Computed values

La2HfZrO7 in Cm, no. 8 (pressure: 15 GPa) was studied in r²SCAN, where its wavenumber of the lowest-lying optical phonon at the Brillouin zone centre (negative if imaginary) equals 106.2 cm^-1, its mean electronic dielectric constant ε∞ equals 4.863 and its directionally averaged long-wavelength refractive index equals 2.205.

Li2PbBr4 in C2/m was studied in PET-MAD-S 1.6 (machine-learned potential), where its atomic volume equals 30.5 Å³/atom.